ordered GaTe₀.₂₅Se₀.₂₅S₀.₅ (P3m1, no. 156), (0001) plane strained biaxially by +1.5% by rVV10 => average volume per atom 25.9 Å3/atom
SnSrSi₂ (P4/mmm, no. 123), under 0.5 GPa pressure by MS2 (remark: doubtful) => average electron speed at the Fermi level 6.423 10⁵ m/s
ordered RuGe₀.₇₅Si₀.₂₅ (R3, no. 146), (0001) plane strained biaxially by -1% by PBE => total energy per atom referenced to zero strain 3.561 meV per atom, average in-plane stress (tensile positive) -3.935 GPa
TiTa₂Si₆ (C222, no. 21) by MACE-MPA-0 (machine-learned potential) (remark: without LO-TO splitting) => highest-frequency Γ mode without LO–TO splitting 409 cm-1